Calculations on carbon at the nitrogen position (site 3 of 6) in N3TaW2 (P3m1) (on 1 of 24 sublattice sites) with DFT (PBEsol) yield a lattice parameter a of 2.981 Å, a lattice parameter c of 18.71 Å, a ⟨d⟩ from the doped site to its 4 NNs of 2.089 Å and a change in average atomic volume of 0.335 %. With DFT (PBEsol), we obtain for zinc at the tin position in C15b Laves phase Cu4MgSn (on 1 of 4 sublattice sites) a ΔE_sub of 0.64 eV. Calculations on the (110) surface of Sc4AuSe3 (P2/c) (9.8 Å film) with HISS yield an electron work function of 3.16 eV. Calculations on GaMgSc (10-10) (P63/mmc) (8.2 Å thick layer) with HSE06 hybrid DFT yield a computed energy band gap of 0.00 eV. With HSE06 hybrid DFT, we obtain for the (100) surface of CdBiS2Cl (C2/m) (12.7 Å film) an ionization potential (IP) of 5.53 eV. With SOGGA, we obtain for BCuSTe (I212121) a volume per atom of 16.9 Å³/atom. With DFT (PBEsol), we obtain for chlorine at the selenium position (site 1 of 3) in Ge3La8Se5 (R-3m) (on 1 of 10 sublattice sites) a ΔE_sub of 0.33 eV. With HSE06 hybrid DFT, we obtain for tin at the indium position in Al5As5InP (P3m1) (on 1 of 4 sublattice sites) (remark: doubtful) a computed largest Eg near the Fermi energy of 0.965 eV, a total spin moment ms of the cell of 0.500 Bohr magnetons and a maximum atom-resolved spin moment of 0.090 Bohr magnetons. With r2SCAN+SOC, we obtain for neutral interstitial boron in NbPt3 (I4/mmm) (cell size N_atoms = 36) a D(E) averaged from about 0.4 eV below to about 0.4 eV above EF of 0.537 states/eV per atom. With vdW-DF, we obtain for Ta4MoRuC2N4 (Cm) a volume per atom of 12.1 Å³/atom. Calculations on tantalum at the chromium position in rock-salt CrN (on 1 of 16 sublattice sites) with DFT (PBEsol) (remark: not the ground state) yield a lattice parameter a of 4.093 Å, a ⟨d⟩ from the doped site to its 6 NNs of 2.099 Å and a change in average atomic volume of 2.671 %. Calculations on Ge5Si (P21) with BLYP yield a directional harmonic mean hole mass ⟨1/mh*⟩⁻¹ of 0.260 m_0. With EAM (force field), we obtain for AgAlCu5Pt (R3m) a C11 of 171.1 GPa, a C12 of 80.96 GPa, a C13 of 55.66 GPa, a C33 of 183.1 GPa and a C44 of 18.56 GPa. Calculations on neutral antisite lead on the sulfur sublattice in MgPbSSe (P2/m) (32-atom supercell, referenced to the pure elements) with vdW-DF-C09 (remark: doubtful: it includes the strain energy of another functional's geometry) yield a formation enthalpy of 4.18 eV. Calculations on InSn2Te4 (I-42d) with WC yield a D(E) averaged from about 0.4 eV below to about 0.4 eV above EF of 0.325 states/eV per atom. Calculations on LaMg2Y2 (0 0 1) (Cmcm) (11.0 Å thick layer) with HSE12s yield a computed energy band gap of 0.00 eV.